Calculated properties

Calculations on a defect pair of a B-on-C substitution and a Mg-on-Si substitution (B_C–Mg_Si) in 4H-SiC (P6_3mc, hexagonal) (in the hh configuration (C on h, Si on h), M = 0 μB (q = +3) and 1 μB (q = +2), metastable structure at q = +2) with HSE (remark: it has rearranged away from the named sites; the same atoms are lower as another defect; one charge is never the lowest (negative U); such barriers missed their lab check, and real ones can be far lower) yield a Marcus barrier for electron capture in charge state +3 of 0.90 eV, a classical thermal barrier for hole capture from the 1D configuration-coordinate model, starting charge state +2 of 0.36 eV and a non-radiative hole-capture barrier by Marcus theory, starting from charge state +2 of 0.34 eV.

Calculations on the band of the rock of CH3 bonded to Si (the highest in wavenumber of 3 such; 3 modes per cell) at the reacting site after the step SiMe3(NMe2) → SiMe3* + NMe2* on bare α-quartz SiO2(0001) reconstructed with surface Si-O-Si bridges (simulation cell of 1.4 nm²) with rev-vdW-DF2 (remark: not checked against measurements; the product may have lower forms) yield an IR intensity per cell from the dynamic dipole normal to the surface of 69 km/mol.

With r²SCAN ΔSCF on r²SCAN+rVV10 geometries, we obtain for a surface Hf atom (bonded to 5 O, and to Cl of the adsorbate; 1.9 Å below the adsorbate-free surface's top heavy atom) beside reacted HfCl4 (split into Cl3Hf (on Hf and O) and Cl (on Hf)) on bare a-HfO2 surface (adsorption density 0.84 nm⁻²) (remark: its lab check passed, but had no case like this; one small patch, and a learned potential made the glass; other products may be lower; less sure for a transition metal in a compound) a ΔBE(Hf 4f7/2) vs. the substrate peak of -0.15 eV, an initial-state contribution to the Hf 4f7/2 core-level shift relative to the substrate peak of -0.15 eV and a final-state contribution to the Hf 4f7/2 core-level shift relative to the substrate peak of 0.00 eV.

With rev-vdW-DF2, we obtain for Mo(PF3)6 on NH/Mo(110) at a precoverage of 6.8 NH/nm² (A = 1.75 nm²) a longest molybdenum-phosphorus bond length in the adsorbate of 2.38 Å and a longest fluorine-phosphorus bond length in the adsorbate of 1.58 Å.

Calculations on Cl on O's site next to Y on Zr's site in monoclinic ZrO2 (P21/c) (charge +1, spin 1/2, on the O site with 3 Zr at a mean 2.09 Å, about C1 symmetry, nucleus: O with 3 Zr at 2.04 to 2.18 Å, 2.65 Å from the atom with the most spin) with HSE (remark: this charge is never the stable one) yield a p-orbital spin population in the atom's PAW sphere of 0.042 electrons.

With r²SCAN+rVV10, we obtain for the etch step (*N)Si(OH)3 + H2O(g) → *NH + Si(OH)4(g) (H2O breaking the last Si-N back bond, with a neighbouring group of the surface as the proton's relay; once the site has reacted with 2 H2O) on amorphous Si3N4 with 4.3 NH2 and 4.3 NH per nm² (at the Si that starts bonded to O at 1.63, O at 1.64, O at 1.64 and N at 1.71 Å, whose 1.71 Å bond breaks, 1.16 nm² cell) (remark: its edge-sharing tetrahedra may be unusually reactive; one patch of a glass that a learned potential made; one site of one small amorphous model; the surface is metastable, as it has a lower form) a zero-point correction ΔE_ZPE to the energy of reaction from isolated reactants to isolated products of -0.01 eV.

Calculations on a defect pair of a Ga-on-Si substitution and a Ge vacancy (Ga_Si–V_Ge) in zinc-blende Si0.5Ge0.5 (ordered alloy, total magnetic moment 1 μB for q = 0 and 2 μB for q = -1) with DD-r²SCAN (remark: the same atoms are lower as another defect; the spin is unsure; such values missed their lab check) yield a lattice relaxation energy in charge state 0, starting from the relaxed structure of charge state -1 of 0.11 eV, a Huang–Rhys factor in charge state 0, starting from the geometry of charge state -1 of 11, an energy of the effective phonon mode at charge 0, 1D configuration coordinate for the 0/-1 transition of 9 meV, a lattice relaxation energy in charge state -1, starting from the relaxed structure of charge state 0 of 0.16 eV, a Huang–Rhys factor in charge state -1, starting from the geometry of charge state 0 of 14 and an energy of the effective phonon mode at charge -1, 1D configuration coordinate for the 0/-1 transition of 11 meV.

With r²SCAN, we obtain for the 28 Zn atoms in amorphous oxide with a metal composition of In:Ga:Zn = 2:1:2 (pristine structure from quench run 7) (remark: such values missed their lab check; a learned potential made the glass) a mean absolute ⁶⁷Zn NQCC (C_Q) over all Zn nuclei of 18.7 MHz, a mean zinc-67 quadrupolar coupling magnitude C_Q for the 23 atoms with 4 oxygen nearest neighbours of 19.6 MHz and a mean zinc-67 quadrupolar coupling magnitude C_Q for the 5 atoms with 5 oxygen nearest neighbours of 14.3 MHz.

Calculations on RhCl3* → RhCl2* + Cl* on Rh(111) precovered with 9.9 CO/nm² (A = 1.01 nm²) with RPBE//rev-vdW-DF2 (remark: the reactant is unbound in this method, so this means little; the top lies below the separated reactants or products) yield an activation energy (Ea) relative to the adsorbed reactant state of -0.22 eV.

Calculations on a defect pair of a Mg-on-Al substitution and an Y-on-Al substitution (Mg_Al–Y_Al) in sapphire (Al2O3) (ground-state configuration in each charge state) with HSEsol (remark: its two charges lie on unlike sites or axes; not checked against measurements) yield a trap level Et − Ev (0/1-) of 1.10 eV, a d(ET − EV)/dp, 0/-1 level of 8 meV/GPa and a pressure coefficient of the energy separation from the (0/-1) level up to the CBM of 42 meV/GPa.

Calculations on La on Hf's site next to a vacancy of O in HfZrO4 (Pc) (polar orthorhombic phase, Hf and Zr in alternate (001) planes, charge 0, spin 1/2, on the O site with 2 Hf and 1 Zr at a mean 2.11 Å, about C1 symmetry, nucleus: Zr with 6 O at 2.04 to 2.23 Å, with the most spin) with DD-PBE0 on HSE06 geometries yield an e²qQ/h (⁹¹Zr) of -50.9 MHz and an atomic spin population (Voronoi partitioning) of 0.304 electrons.

With r²SCAN+rVV10, we obtain for the band of the rock of CH3 bonded to C (mixed with the twist of CH2 bonded to C and Zn; the lower in wavenumber of 2 such; 2 modes per cell) at the reacting site after the step O-H* + ZnEt2 → O-ZnEt* + C2H6 on a-InGaZnO4 (6.9 OH/nm²) (simulation cell of 1.2 nm²) (remark: one small patch, and a learned potential made the glass; noisy force constants; the product may have lower forms) a relative weight of the specified vibration in the band of 46 %.